Calculated properties

We ran hybrid DFT (HSE06) on orthorhombic Sc₂S₃ [Fddd] (at 0.5 GPa) and found that its maximum first-shell bond length around scandium is 2.603 angstrom and its relative volume change is -0.811 %.

We ran DFT (r2SCAN) on orthorhombic Ag₂CoSc₃ [Cmmm] (-1.2% biaxial strain in the (001) plane) and found that its maximum first-shell bond length around scandium is 3.703 angstrom and its (001) out-of-plane strain is 1.672 %.